Computed values

| Formula | Method | Remark | Electronic reaction energy ΔE<sub>r</sub> [eV] | ΔG at 200 °C with each gas at 1 bar [eV] | ΔG at 300 °C with each gas at 1 bar [eV] | ΔG at 400 °C with each gas at 1 bar [eV] |
|---|---|---|---|---|---|---|
| reaction WH2Cp2(g) + 26 O3(g) → W(s) + 10 CO2(g) + 26 O2(g) + 6 H2O(g) | rev-vdW-DF2 | this method missed its lab check, putting depositions too far uphill | -89.52 | -99.32 | -101.50 | -103.62 |
| overall reaction Pt(CH<sub>3</sub>)<sub>2</sub>(CO)<sub>2</sub>(g) + HCHO(g) = Pt(s) + 3CO(g) + 2CH<sub>4</sub>(g) | r²SCAN+rVV10//rev-vdW-DF2 | this method missed its lab check, putting depositions too far uphill | -0.40 | -2.31 | -2.68 | -3.04 |
| reaction MoH2Cp2(g) + 4 Si2Cl6(g) → MoSi2(s) + 6 SiCl4(g) + 14/3 C2H2(g) + 2/3 CH4(g) | rev-vdW-DF2 | this method missed its lab check, putting depositions too far uphill | 7.46 | 2.60 | 1.68 | 0.77 |